Computed values

Calculations on the triclinic RuW₂Se₄(010) surface in P-1 (slab thickness = 13.2 Å) with HSE06 yield a calculated electronic band gap of 1.2 eV. Calculations on the orthorhombic CdPb₂S₃(001) surface in Immm (slab thickness = 6.1 Å) with LDA yield a calculated electronic band gap of 0.0 eV. Calculations on a freestanding sheet of orthorhombic InSn₂SbSe₅ in Cmc2₁ (2-layer slab) with rVV10 yield a calculated electronic band gap of 0.8 eV. Calculations on the half-Heusler IrTiAs(110) surface (slab thickness = 6.2 Å) with HSE06 yield a calculated electronic band gap of 0.2 eV. Calculations on the tetragonal Th₂Ge(101) surface in I4/mcm (slab thickness = 6.9 Å) with HSE06 yield a calculated electronic band gap of 0.0 eV. With HSE06, we obtain for the orthorhombic ZnIrY(100) surface in Cmcm (slab thickness = 4.1 Å) a calculated electronic band gap of 0.0 eV. With r²SCAN-L, we obtain for triclinic WMoV₁₂ in P-1 a calculated electronic band gap of 0.0 eV. With HSE06, we obtain for hexagonal RhLa₂As₂ in P6₃/mmc a calculated electronic band gap of 0.0 eV. With HSE06, we obtain for the rhombohedral La₂Ca₃(11-20) surface in R-3m (slab thickness = 7.5 Å) a calculated electronic band gap of 0.0 eV. Calculations on the orthorhombic InAuPd₃(100) surface in Cmcm (slab thickness = 6.9 Å) with PBEsol yield a calculated electronic band gap of 0.0 eV. With HSE06, we obtain for the tetragonal Al₂Au₂Zr(100) surface in P4/nmm (slab thickness = 8.1 Å) a calculated electronic band gap of 0.0 eV. With LAK, we obtain for monoclinic WMoS₃ in Pm a calculated electronic band gap of 0.0 eV. Calculations on a (10-10) film of ZrNi2Si (about 10 Å thick (on the ordered crystal's own axes), with Pd for the outermost Ni) with N12 yield a calculated electronic band gap of 0.0 eV. Calculations on monoclinic GaAlIn₃PAs₄ in C2 with PBEsol+D3 yield a calculated electronic band gap of 0.3 eV. With HSE06, we obtain for orthorhombic TiZrRb₄Sb₄ in I222 a calculated electronic band gap of 0.7 eV. With HISS, we obtain for the orthorhombic Sn₂PbS₂Se(110) surface in Cmc2₁ (slab thickness = 11.3 Å) (remark: doubtful: the cell's symmetry or starting geometry may have kept it from a lower structure) a calculated electronic band gap of 2.1 eV.